DFT results

At the DFT (r2SCAN) level, a-B₀.₉Hf₀.₁O₁.₅₅ on Si (remark: a learned potential made the glass; this method failed its lab check) shows a dielectric layer mass density of 2.392 g cm⁻³ and an ε∞ of the gate dielectric of 2.153.
According to DFT (r2SCAN), a-Ga₀.₈Ho₀.₂O₁.₅ on GaN (remark: a learned potential made the glass) has a dielectric layer mass density of 5.713 g cm⁻³ and an ε∞ of the gate dielectric of 3.417.
At the DFT (r2SCAN) level, a-La₀.₇P₀.₃O₁.₈ on GaN (remark: a learned potential made the glass) shows a dielectric layer mass density of 5.143 g cm⁻³ and an ε∞ of the gate dielectric of 3.423.
At the DFT (r2SCAN) level, a-Ta₀.₇P₀.₃O₂.₅ on InGaSb₂ (remark: a learned potential made the glass; this method failed its lab check) shows a dielectric layer mass density of 5.096 g cm⁻³ and an ε∞ of the gate dielectric of 3.186.